Formula; System; Functional; Remark; Result
bond-switching model of amorphous SiO₂ at normal density; one H2O molecule, at rest in the lowest-energy site of one cell, centered 2.62 Å from the nearest atom of the pristine glass, shortest contact H–O 2.00 Å; r2SCAN+rVV10; the glass is a bond-switching model; "7th highest harmonic frequency from the guest-only partial Hessian 210 cm-1; 8th highest harmonic frequency from the guest-only partial Hessian 150 cm-1; 9th highest harmonic frequency from the guest-only partial Hessian 80 cm-1"
FSG (SiOF) with 7 at.% F (modeled as Si₃₆F₈O₆₈); one NH3 molecule, at the TS, bottleneck of one cell, ring = 8 Si + 8 O, d(bottleneck center–nearest atom) = 2.28 Å in the unperturbed host, guest–host d_min = 2.07 Å for H···O; r2SCAN+rVV10; the glass is a bond-switching model; "7th highest harmonic frequency from the guest-only partial Hessian 390 cm-1; 8th highest harmonic frequency from the guest-only partial Hessian 340 cm-1; 9th highest harmonic frequency from the guest-only partial Hessian 300 cm-1; 10th highest harmonic frequency from the guest-only partial Hessian 200 cm-1; 11th highest harmonic frequency from the guest-only partial Hessian 150 cm-1"
hydrogen-free silicon oxycarbide glass with 9 atomic percent carbon (simulated as Si₄₂C₁₀O₆₄); one triplet O2 molecule, at one cell's bottleneck, in a ring of 7 Si and 7 O atoms, centred 2.36 Å from the nearest atom of the undisturbed glass, closest contact O to O 2.48 Å, at the transition state; r2SCAN+rVV10; "the glass is a bond-switching model; the search can miss sites where the gas takes an electron or reacts"; "highest harmonic frequency of the guest (host atoms fixed) 1620 cm-1; guest harm. vib. freq. (2nd highest, glass fixed) 280 cm-1; harmonic wavenumber ν̃ of the 3rd highest guest mode in a rigid glass matrix 230 cm-1; 4th highest harmonic frequency from the guest-only partial Hessian 180 cm-1; 5th highest harmonic frequency from the guest-only partial Hessian 160 cm-1"
hydrogenated amorphous silicon carbonitride (a-SiCN:H, 39 at.% H, Si₃₆N₂₂C₂₈H₅₄ cell); one H2O molecule, at rest in the lowest-energy site of one cell, centered 2.33 Å from the nearest atom of the pristine glass, shortest contact H–N 1.98 Å; r2SCAN+rVV10; "the glass is a bond-switching model; for the intact gas, which may also react with the glass"; "highest harmonic frequency of the guest (host atoms fixed) 3830 cm-1; guest harm. vib. freq. (2nd highest, glass fixed) 3510 cm-1; harmonic wavenumber ν̃ of the 3rd highest guest mode in a rigid glass matrix 1600 cm-1; 4th highest harmonic frequency from the guest-only partial Hessian 620 cm-1; 5th highest harmonic frequency from the guest-only partial Hessian 400 cm-1; 6th highest harmonic frequency from the guest-only partial Hessian 190 cm-1"
organosilicate glass (SiCOH) with one methyl group to three Si (modelled as Si30C10O55H30); one Xe atom, at one cell's lowest site, centred 2.61 Å from the nearest atom of the undisturbed glass, closest contact Xe to H 2.98 Å, at rest; r2SCAN+rVV10; the glass is a bond-switching model; "highest harmonic frequency of the guest (host atoms fixed) 50 cm-1; guest harm. vib. freq. (2nd highest, glass fixed) 40 cm-1; harmonic wavenumber ν̃ of the 3rd highest guest mode in a rigid glass matrix 30 cm-1"
amorphous-phase HfSiO₄; one Ne atom, at the saddle point of the bottleneck found in one amorphous cell, encircled by 3 Hf, 2 Si and 5 O atoms, centered 2.01 Å from the closest unperturbed network atom, Ne and O making the closest contact at 2.39 Å; r2SCAN+rVV10; a learned potential made the glass; "highest harmonic frequency of the guest (host atoms fixed) 310 cm-1; guest harm. vib. freq. (2nd highest, glass fixed) 210 cm-1"
SiO₂ (amorphous, Si:OH = 6:1, model formula Si₃₆O₇₅H₆); one CH4 molecule, at rest in the lowest-energy site of one cell, centered 3.3 Å from the nearest atom of the pristine glass, shortest contact H–O 2.73 Å; r2SCAN+rVV10; the glass is a bond-switching model; "7th highest harmonic frequency from the guest-only partial Hessian 1320 cm-1; 8th highest harmonic frequency from the guest-only partial Hessian 1310 cm-1; 9th highest harmonic frequency from the guest-only partial Hessian 1300 cm-1; 10th highest harmonic frequency from the guest-only partial Hessian 200 cm-1; 11th highest harmonic frequency from the guest-only partial Hessian 140 cm-1; 12th highest harmonic frequency from the guest-only partial Hessian 120 cm-1"
BPSG (Si₂₈B₆P₄O₇₅ model, Si:B:P = 14:3:2); one triplet O2 molecule, most stable site in a single supercell, center 2.84 Å from the nearest unperturbed host atom, shortest guest–host distance d(O–O) = 2.87 Å, static; r2SCAN+rVV10; "the glass is a bond-switching model; the search can miss sites where the gas takes an electron or reacts"; "highest harmonic frequency of the guest (host atoms fixed) 1640 cm-1; guest harm. vib. freq. (2nd highest, glass fixed) 150 cm-1; harmonic wavenumber ν̃ of the 3rd highest guest mode in a rigid glass matrix 100 cm-1; 4th highest harmonic frequency from the guest-only partial Hessian 90 cm-1; 5th highest harmonic frequency from the guest-only partial Hessian 60 cm-1; 6th highest harmonic frequency from the guest-only partial Hessian 50 cm-1"
hydrogenated amorphous silicon carbonitride (a-SiCN:H, 21 at.% H, Si₄₆N₃₂C₂₆H₂₈ cell); one CH4 molecule, at one cell's bottleneck, in a ring of 7 Si, 2 C and 5 N atoms, centred 0.42 Å from the nearest atom of the undisturbed glass, closest contact H to Si 1.86 Å, at the transition state; r2SCAN+rVV10; "the glass is a bond-switching model; bonds of the glass change; for the intact gas, which may also react with the glass"; "13th highest harmonic frequency from the guest-only partial Hessian 410 cm-1; 14th highest harmonic frequency from the guest-only partial Hessian 330 cm-1"
porous organosilicate glass (SiCOH) with two methyl groups to three Si (modelled as Si27C18O45H54); one H2 molecule, at one cell's lowest site, centred 2.7 Å from the nearest atom of the undisturbed glass, closest contact H to H 2.56 Å, at rest; r2SCAN+rVV10; the glass is a bond-switching model; "highest harmonic frequency of the guest (host atoms fixed) 4370 cm-1; guest harm. vib. freq. (2nd highest, glass fixed) 220 cm-1; harmonic wavenumber ν̃ of the 3rd highest guest mode in a rigid glass matrix 200 cm-1; 4th highest harmonic frequency from the guest-only partial Hessian 130 cm-1"
non-crystalline SiOₓ of composition x = 1.5 (Si₄₄O₆₆ cell); one H2 molecule, at rest in the lowest-energy site of one cell, centered 3.05 Å from the nearest atom of the pristine glass, shortest contact H–O 2.89 Å; r2SCAN+rVV10; the glass is a bond-switching model; "highest harmonic frequency of the guest (host atoms fixed) 4350 cm-1; guest harm. vib. freq. (2nd highest, glass fixed) 240 cm-1; harmonic wavenumber ν̃ of the 3rd highest guest mode in a rigid glass matrix 230 cm-1; 4th highest harmonic frequency from the guest-only partial Hessian 190 cm-1; 5th highest harmonic frequency from the guest-only partial Hessian 150 cm-1"
phosphosilicate glass with one P to eight Si (modelled as Si32P4O74); one Xe atom, at one cell's bottleneck, in a ring of 8 Si and 8 O atoms, centred 1.81 Å from the nearest atom of the undisturbed glass, closest contact Xe to O 2.74 Å, at the transition state; r2SCAN+rVV10; the glass is a bond-switching model; "highest harmonic frequency of the guest (host atoms fixed) 160 cm-1; guest harm. vib. freq. (2nd highest, glass fixed) 100 cm-1"
amorphous-phase TiO₂; one H2O molecule, at the TS, bottleneck of one cell, ring = 5 Ti + 5 O, d(bottleneck center–nearest atom) = 1.6 Å in the unperturbed host, guest–host d_min = 1.48 Å for H···O; r2SCAN+rVV10; "a learned potential made the glass; bonds of the glass change; for the intact gas, which may also react with the glass; a lower path may be missing"; "7th highest harmonic frequency from the guest-only partial Hessian 560 cm-1; 8th highest harmonic frequency from the guest-only partial Hessian 370 cm-1"
a-SiC:H (42 at.% H, Si₄₀C₄₄H₆₀); one H2O molecule, at one cell's bottleneck, in a ring of 9 Si and 9 C atoms, centred 1.53 Å from the nearest atom of the undisturbed glass, closest contact H to H 1.79 Å, at the transition state; r2SCAN+rVV10; the glass is a bond-switching model; "7th highest harmonic frequency from the guest-only partial Hessian 310 cm-1; 8th highest harmonic frequency from the guest-only partial Hessian 250 cm-1"
Si₂₈B₂₄N₅₄C₈H₁₀ model of amorphous SiBCN with 8 at.% hydrogen; one CH4 molecule, at rest in the lowest-energy site of one cell, centered 3.06 Å from the nearest atom of the pristine glass, shortest contact H–B 2.61 Å; r2SCAN+rVV10; "the glass is a bond-switching model; bonds of the glass change; for the intact gas, which may also react with the glass; counted from a lower form of the glass"; "highest harmonic frequency of the guest (host atoms fixed) 3160 cm-1; guest harm. vib. freq. (2nd highest, glass fixed) 3130 cm-1; harmonic wavenumber ν̃ of the 3rd highest guest mode in a rigid glass matrix 3110 cm-1; 4th highest harmonic frequency from the guest-only partial Hessian 3010 cm-1; 5th highest harmonic frequency from the guest-only partial Hessian 1520 cm-1; 6th highest harmonic frequency from the guest-only partial Hessian 1520 cm-1"
hydrogenated amorphous carbon (a-C:H) with 36% H (modelled as C96H54); one H2O molecule, at one cell's bottleneck, in a ring of 28 C atoms, centred 1.41 Å from the nearest atom of the undisturbed glass, closest contact H to C 1.91 Å, at the transition state; r2SCAN+rVV10; "the glass is a bond-switching model; for the intact gas, which may also react with the glass"; "7th highest harmonic frequency from the guest-only partial Hessian 250 cm-1; 8th highest harmonic frequency from the guest-only partial Hessian 230 cm-1"
amorphous-phase Si₄O₅N₂; one NO molecule, at one cell's bottleneck, in a ring of 7 Si, 3 N and 4 O atoms, centred 2.13 Å from the nearest atom of the undisturbed glass, closest contact N to O 2.39 Å, at the transition state; r2SCAN+rVV10; "a learned potential made the glass; the search can miss sites where the gas takes an electron or reacts"; "highest harmonic frequency of the guest (host atoms fixed) 1880 cm-1; guest harm. vib. freq. (2nd highest, glass fixed) 390 cm-1; harmonic wavenumber ν̃ of the 3rd highest guest mode in a rigid glass matrix 350 cm-1; 4th highest harmonic frequency from the guest-only partial Hessian 180 cm-1; 5th highest harmonic frequency from the guest-only partial Hessian 120 cm-1"
amorphous sp² network of BN; one Ne atom, at rest in the lowest-energy site of one cell, centered 2.86 Å from the nearest atom of the pristine glass, shortest contact Ne–N 2.90 Å; r2SCAN+rVV10; the glass is a bond-switching model; "highest harmonic frequency of the guest (host atoms fixed) 120 cm-1; guest harm. vib. freq. (2nd highest, glass fixed) 90 cm-1; harmonic wavenumber ν̃ of the 3rd highest guest mode in a rigid glass matrix 60 cm-1"
carbon-bridged OSG (SiCOH) with bridging CH₂:O = 1:3 (model Si₃₂C₁₆O₄₈H₃₂); one NH3 molecule, at rest in the lowest-energy site of one cell, centered 2.53 Å from the nearest atom of the pristine glass, shortest contact H–O 2.44 Å; r2SCAN+rVV10; the glass is a bond-switching model; "7th highest harmonic frequency from the guest-only partial Hessian 300 cm-1; 8th highest harmonic frequency from the guest-only partial Hessian 270 cm-1; 9th highest harmonic frequency from the guest-only partial Hessian 130 cm-1; 10th highest harmonic frequency from the guest-only partial Hessian 110 cm-1"
hydrogenated amorphous silicon nitride (SiN:H) with 20% H (modelled as Si44N62H26); one H2 molecule, at one cell's lowest site, centred 2.02 Å from the nearest atom of the undisturbed glass, closest contact H to H 2.01 Å, at rest; r2SCAN+rVV10; the glass is a bond-switching model; "highest harmonic frequency of the guest (host atoms fixed) 4280 cm-1; guest harm. vib. freq. (2nd highest, glass fixed) 550 cm-1; harmonic wavenumber ν̃ of the 3rd highest guest mode in a rigid glass matrix 480 cm-1; 4th highest harmonic frequency from the guest-only partial Hessian 450 cm-1; 5th highest harmonic frequency from the guest-only partial Hessian 310 cm-1; 6th highest harmonic frequency from the guest-only partial Hessian 200 cm-1"